First-principles data

orthorhombic Ru<sub>3</sub>Ir [Pmm2], (001) plane strained biaxially by +1.5% by PBEsol => electronic density of states near the Fermi level (within about 0.2 eV) 0.882 states/eV per atom
orthorhombic lanthanum tritelluride (LaTe<sub>3</sub>) [Cmcm], uniaxial ε_[010] = +2%, ε<sub>⊥</sub> = 0 by LDA => electronic density of states near the Fermi level (within about 0.2 eV) 0.260 states/eV per atom, strain energy per atom 1.771 meV atom⁻¹, longitudinal stress in uniaxial tension (+) or compression (−) 0.861 GPa
Ti5TaC4 [P3m1] by RPBE => electronic density of states near the Fermi level (within about 0.2 eV) 0.497 states/eV per atom, electron spin polarization in an energy window around E<sub>F</sub> 18.83 %, largest on-site spin moment 0.206 μB
tetragonal Pt<sub>2</sub>GeSi [P4/mmm], at 8 GPa by PBE => electronic density of states near the Fermi level (within about 0.2 eV) 0.480 states/eV per atom, mean Fermi velocity ⟨v<sub>F</sub>⟩ 6.645 10⁵ m/s
SiGe [I-4m2] by PBE => electronic density of states near the Fermi level (within about 0.2 eV) 0.374 states/eV per atom, mean Fermi velocity ⟨v<sub>F</sub>⟩ 12.99 10⁵ m/s
cubic Mg<sub>3</sub>CuO<sub>4</sub> [Pm-3m], (001) plane strained biaxially by -0.5% by r²SCAN => electronic density of states near the Fermi level (within about 0.2 eV) 0.169 states/eV per atom, strain energy per atom 0.578 meV atom⁻¹, average in-plane normal stress (+ tensile, − compressive) -1.718 GPa
tetragonal Sc<sub>2</sub>ZnSi [P4/mmm] by WC => electronic density of states near the Fermi level (within about 0.2 eV) 0.681 states/eV per atom, mean Fermi velocity ⟨v<sub>F</sub>⟩ 2.944 10⁵ m/s
rhombohedral silver (Ag) [R-3m] by SCAN => electronic density of states near the Fermi level (within about 0.2 eV) 0.268 states/eV per atom, total energy with respect to the P63/mmc structure 0.51 meV atom⁻¹
hexagonal Hf<sub>3</sub>P<sub>2</sub>S<sub>3</sub> [P-62m], (0001) biaxial strain, ε<sub>∥</sub> = -4.5%, ε<sub>⊥</sub> = 0 by PBE => electronic density of states near the Fermi level (within about 0.2 eV) 0.173 states/eV per atom, strain energy per atom 95.23 meV atom⁻¹, average in-plane normal stress (+ tensile, − compressive) -19.07 GPa
alpha-SnO [P4/nmm], -1.5% biaxial strain in the (001) plane by r2SCAN+rVV10 => electronic density of states near the Fermi level (within about 0.2 eV) 0.054 states/eV per atom, strain energy per atom 4.971 meV atom⁻¹, average in-plane normal stress (+ tensile, − compressive) -3.089 GPa
Pd3Fe [Pm-3m], on the lattice of Ni3Fe by PBEsol => electronic density of states near the Fermi level (within about 0.2 eV) 0.977 states/eV per atom, mean Fermi velocity ⟨v<sub>F</sub>⟩ 3.189 10⁵ m/s, electron spin polarization in an energy window around E<sub>F</sub> -46.76 %, largest on-site spin moment 2.883 μB [lab value: unstrained Pd3Fe (Cu3Au (L1_2) type, ordered, Pm-3m): ordered moment 3 μB (for Fe, extrapolated to 0 K, neutron diffraction and magnetization)]
VReS2Te2 [P-6m2, No. 187] by LDA => electronic density of states near the Fermi level (within about 0.2 eV) 0.514 states/eV per atom
monoclinic Pt<sub>4</sub>SiGe<sub>3</sub> [Pm] by PBE => electronic density of states near the Fermi level (within about 0.2 eV) 0.253 states/eV per atom
AgF2 [Fm-3m] by PBE+D3(BJ) => electronic density of states near the Fermi level (within about 0.2 eV) 2.025 states/eV per atom, mean Fermi velocity ⟨v<sub>F</sub>⟩ 1.051 10⁵ m/s, total energy with respect to the P21/c structure 154.3 meV atom⁻¹
cubic titanium (Ti) [Im-3m] by PBEsol => electronic density of states near the Fermi level (within about 0.2 eV) 2.142 states/eV per atom, mean Fermi velocity ⟨v<sub>F</sub>⟩ 3.101 10⁵ m/s
Fe2RhCo [P4/mmm] by vdW-DF-C09 => electronic density of states near the Fermi level (within about 0.2 eV) 0.821 states/eV per atom, mean Fermi velocity ⟨v<sub>F</sub>⟩ 2.871 10⁵ m/s, electron spin polarization in an energy window around E<sub>F</sub> -66.07 %, largest on-site spin moment 2.895 μB
trigonal TaSnPtS<sub>6</sub> [P3m1], at 3 GPa by r²SCAN => electronic density of states near the Fermi level (within about 0.2 eV) 0.221 states/eV per atom
orthorhombic Ni<sub>2</sub>GaAs [Pmn2<sub>1</sub>] by r²SCAN => electronic density of states near the Fermi level (within about 0.2 eV) 0.364 states/eV per atom
orthorhombic RhIrO<sub>4</sub> [Cmmm], at 8 GPa by r²SCAN => electronic density of states near the Fermi level (within about 0.2 eV) 0.482 states/eV per atom
orthorhombic Pt<sub>3</sub>Cd<sub>3</sub>Ge<sub>2</sub> [Pmm2], constrained to the Pt<sub>3</sub>Cd<sub>3</sub>In<sub>2</sub> lattice by SCAN (remark: doubtful) => electronic density of states near the Fermi level (within about 0.2 eV) 0.460 states/eV per atom
WC-type hafnium monosulfide [P-6m2] by PBEsol (remark: doubtful) => electronic density of states near the Fermi level (within about 0.2 eV) 0.069 states/eV per atom
1T-TaSe2 [P-3m1], -4.5% biaxial strain in the (0001) plane by optB88-vdW => electronic density of states near the Fermi level (within about 0.2 eV) 0.481 states/eV per atom, mean Fermi velocity ⟨v<sub>F</sub>⟩ 5.989 10⁵ m/s, strain energy per atom 46.66 meV atom⁻¹, average in-plane normal stress (+ tensile, − compressive) -8.013 GPa
tetragonal NbTaSi<sub>2</sub> [P4/mmm] by PBEsol => electronic density of states near the Fermi level (within about 0.2 eV) 0.630 states/eV per atom, mean Fermi velocity ⟨v<sub>F</sub>⟩ 5.503 10⁵ m/s, Voigt–Reuss–Hill shear modulus 65.81 GPa, VRH Young's modulus 174.5 GPa, elastic stiffness c11 254.5 GPa, elastic stiffness c12 198.6 GPa
Bi [C2/m] by PBE (remark: doubtful) => electronic density of states near the Fermi level (within about 0.2 eV) 0.592 states/eV per atom, mean Fermi velocity ⟨v<sub>F</sub>⟩ 12.47 10⁵ m/s